DFT results

| compound | space group | case | theory | result |
|---|---|---|---|---|
| SnPb2SiO8 | Cmmm | - | SCAN | cell volume per atom 12 Å3/atom |
| Ag2InGaSe4 | I-42m | - | SevenNet-l3i5 (machine-learned potential) | E_f -0.4 eV/atom |
| Al5P4Sb | R3m | - | PET-MAD-S 1.6 (machine-learned potential) | elastic stiffness c44 37.13 GPa; isotropic Poisson ratio (VRH) 0.266; empirical Vickers hardness estimate 6.079 GPa; v_L (polycrystal) 6.647 km s⁻¹; polycrystalline transverse sound velocity 3.753 km s⁻¹; θ_D^el 442.8 K |
| Sr2BaAl | P4mm | - | HISS | θ_D^el 177.8 K |
| Sc3Zn4Si2 | P-62m | - | DFT (r2SCAN) | unit cell dimension a 6.461 angstrom; unit-cell edge length c 4.087 angstrom; ρ_calc 5.087 g/cm3; mean NN distance 2.605 angstrom |
| Rb3CuI2 | Immm | biaxially strained by +1.5% in the (001) plane, cell otherwise fixed | DFT (r2SCAN) | frequency of the lowest Γ-point optical mode (negative values denote imaginary frequencies) 36.40 1/cm |
| Pb2LaS3 | P-3m1 | - | DFT (r2SCAN) | theoretical bandgap 0.0 eV |
| CrRh2 | P63/mmc | +2% biaxial strain in the (11-20) plane | SCAN+rVV10 | N(E) within ~0.2 eV of E_F 0.741 states/eV per atom; strain energy 15.11 meV atom⁻¹; mean in-plane stress (negative in compression) 10.13 GPa |
| NbWRuC3 | Amm2 | - | DFT (LDA) | N(E) within ~0.2 eV of E_F 0.300 states/eV per atom |
| In2Au4SbBi | Fmmm | - | PET-OMat-S (machine-learned potential) | E_f -0.1 eV/atom |
| Sc3Bi2Se | C2/m | - | DFT (LDA) | N(E) within ~0.4 eV of E_F 0.418 states/eV per atom |
| Mg7S3SeTe3 | R3m | - | r2SCAN0+SOC | theoretical bandgap 2.9 eV |
| Ru2Si | I4/mmm | on the lattice of Pt2Si | HISS | theoretical bandgap 0.0 eV |
| SnPb3C2Ge2 | Pmm2 | +0.8% biaxial strain in the (001) plane | rMS-RPBEl | theoretical bandgap 0.0 eV |
| FrScTe2 | P63/mmc | - | SCAN | E_f -1.4 eV/atom |
| Ti2Pd2GeSi | R3m | - | TM | electron band mass 1.06 m_0 |